DFT results

1. Ti(10-10)/AgGaTe2(110) stack: r²SCAN+rVV10 with HSE06 band edges (remark: this method failed a lab check: a barrier's change between two metals on one substrate) electron barrier 0.362 eV, hole barrier 0.697 eV
2. CoSi2(111)/cubic C(111) stack, fit 2: r²SCAN+rVV10 with HSE06 band edges (remark: this method failed a lab check: a barrier's change between two metals on one substrate) electron barrier 4.42 eV, hole barrier 0.883 eV